Ta2MoFe [P4/mmm] by DFT-LDA -> density of states within about 0.4 eV of the Fermi level 0.745 states/eV per atom, spin polarisation near the Fermi level 8.09 %, shear modulus (Hill average) 86.32 GPa, Young's modulus (Hill average) 232.7 GPa, elastic constant C11 418.7 GPa, elastic constant C12 181.2 GPa
MnP-type PdSi [Pnma, No. 62] by r²SCAN -> density of states within about 0.4 eV of the Fermi level 0.254 states/eV per atom
ScTi3P2 [I4mm, No. 107] by OFR2 -> density of states within about 0.4 eV of the Fermi level 0.782 states/eV per atom
Ca2Ni3CuSi2 [P3m1, No. 156] by v2-sregTM -> density of states within about 0.4 eV of the Fermi level 0.505 states/eV per atom
BaMg2Pt [Cmcm, No. 63] by HSE -> density of states within about 0.4 eV of the Fermi level 0.476 states/eV per atom
V2Ru4ZnSi [P4/mmm, No. 123], 1/1 SL by GGA-PBEsol -> density of states within about 0.4 eV of the Fermi level 0.333 states/eV per atom
MnCoFe6Pd2Ni2 [Pm], 1 + 1 superlattice by AM05 (remark: doubtful) -> density of states within about 0.4 eV of the Fermi level 1.004 states/eV per atom, spin polarisation near the Fermi level -25.11 %, largest spin moment on one atom 2.632 μB
PdNiSi [P4/nmm, No. 129] by r2SCAN+rVV10 -> density of states within about 0.4 eV of the Fermi level 0.164 states/eV per atom
PtGe2 [Pnnm, No. 58] by GGA-PBEsol -> density of states within about 0.4 eV of the Fermi level 0.369 states/eV per atom
TaCo2 [Cmmm, No. 65] by SG4 -> density of states within about 0.4 eV of the Fermi level 0.655 states/eV per atom
NbMoW6 [Pmmm, No. 47], 1/1 SL by r2SCAN+rVV10+SOC -> density of states within about 0.4 eV of the Fermi level 0.401 states/eV per atom
Ti4AlGaO2 [P-3m1, No. 164], 2/2 SL by r2SCAN+D3(BJ) -> density of states within about 0.4 eV of the Fermi level 0.581 states/eV per atom
Ti2TaNb [P2_1/m, No. 11], 2/2 SL by GGA-PBEsol -> density of states within about 0.4 eV of the Fermi level 1.492 states/eV per atom, shear modulus (Hill average) 33.04 GPa, Young's modulus (Hill average) 92.30 GPa, Poisson's ratio (Hill average) 0.397, longitudinal speed of sound in a polycrystal 4.630 km/s, transverse speed of sound in a polycrystal 1.915 km/s
BaAg2ZnGe [Imm2] by HSE -> density of states within about 0.4 eV of the Fermi level 0.296 states/eV per atom
Fe4Co2SiGe [Pmn2_1, No. 31], 2/2 SL by r²SCAN -> density of states within about 0.4 eV of the Fermi level 0.573 states/eV per atom, spin polarisation near the Fermi level -24.49 %, largest spin moment on one atom 2.804 μB
SrCaMg2Cu4 [P4/mmm, No. 123], 1/1 SL by r²SCAN -> density of states within about 0.4 eV of the Fermi level 0.418 states/eV per atom
La2Rh2B2CN [P4mm, No. 99], 1/1 SL by r²SCAN -> density of states within about 0.4 eV of the Fermi level 0.301 states/eV per atom
Hf2Ti2Te3Se3 [P-1], 2 + 2 superlattice by GGA-PBEsol -> density of states within about 0.4 eV of the Fermi level 0.634 states/eV per atom, spin polarisation near the Fermi level 4.58 %, largest spin moment on one atom 0.258 μB
Ti2SiGe [Pmc2_1, No. 26], 1/1 SL by DFT-LDA -> density of states within about 0.4 eV of the Fermi level 0.429 states/eV per atom
Hf3Ti3Au2 [Pmmm, No. 47], 1/1 SL by WC -> density of states within about 0.4 eV of the Fermi level 0.960 states/eV per atom
SrMgNi2Si2 [P-3m1, No. 164] by HSE -> density of states within about 0.4 eV of the Fermi level 0.326 states/eV per atom
L10 CoNi [P4/mmm, No. 123], 1/1 SL by r²SCAN -> density of states within about 0.4 eV of the Fermi level 0.799 states/eV per atom, spin polarisation near the Fermi level -68.52 %, largest spin moment on one atom 1.964 μB; vs experimental value: CoNi (Fm-3m): ordered moment 1.8 μB (for Co, neutron diffraction)
Hf2Al [Cmcm, No. 63] by r2SCAN+SOC -> density of states within about 0.4 eV of the Fermi level 0.746 states/eV per atom
NbPtSi [Pnma] by HSE12 -> density of states within about 0.4 eV of the Fermi level 0.366 states/eV per atom
Ti6WIr5 [Cmmm, No. 65] by DFT-LDA -> density of states within about 0.4 eV of the Fermi level 0.884 states/eV per atom
GdH3 [P63/mmc] by HSE -> density of states within about 0.4 eV of the Fermi level 0.017 states/eV per atom, largest spin moment on one atom 6.864 μB
Rh2AlGa [Fm-3m, No. 225], 1/1 SL by vdW-DF-cx -> density of states within about 0.4 eV of the Fermi level 0.406 states/eV per atom
InSn [P4/mmm, No. 123], 1/1 SL by GGA-PBEsol -> density of states within about 0.4 eV of the Fermi level 0.501 states/eV per atom
Ba2MgZnN [P4/mmm] by HSE12 -> density of states within about 0.4 eV of the Fermi level 0.537 states/eV per atom
Ni2Cu [P-3m1, No. 164] by OFR2 -> density of states within about 0.4 eV of the Fermi level 1.166 states/eV per atom, spin polarisation near the Fermi level -52.52 %, largest spin moment on one atom 0.495 μB
IrRuO4 [P2_1/c, No. 14], 1/1 SL by MS-PBEl -> density of states within about 0.4 eV of the Fermi level 0.552 states/eV per atom
Mg4Ag6InHg [P21/m], 2 + 2 superlattice by GGA-PBEsol -> density of states within about 0.4 eV of the Fermi level 0.243 states/eV per atom